First-principles data

Ga2Ca3P4 (C2/c), Pb_{Ga}, with 12.5% lead by r²SCAN => length of lattice vector a 12.64 angstrom, b-axis lattice constant 9.915 angstrom, unit cell dimension c 6.582 angstrom, mean distance between the dopant and its 4 nearest neighbours 2.679 angstrom, volume change per atom 2.833 %
purple gold (AuAl2) by vdW-DF2 => near-Fermi-level density of states (DOS, window half-width ≈ 0.4 eV) 0.294 states/eV per atom